Computed values

## hydroxyl-covered monoclinic HfO2(-111) with OH densities of 2.3 nm⁻² (terminal) and 2.3 nm⁻² (bridging), C atom (in C2H6Al; bonded to 3 H and Al, and to Hf of the surface) of the adsorbed product of the step O-H* + AlMe3 → O-AlMe2* + CH4, adsorbed at an areal density of 0.76/nm²
r²SCAN ΔSCF on r²SCAN+rVV10 geometries results
remark: its lab check passed, but had no case like this; the product may have lower forms
core-level C 1s binding energy (from the vacuum level of the adsorbate-free surface, calibrated to one measured line): 288.67 eV